optB86b-vdW run on tetragonal Fr2AsOCl4F (space group I4mm) (remark: doubtful: it includes the strain energy of another functional's geometry) finished: alloy formation enthalpy from the I4mm parent compounds Fr2AsOF5 and Fr2AsOCl5 = 9.717 meV atom⁻¹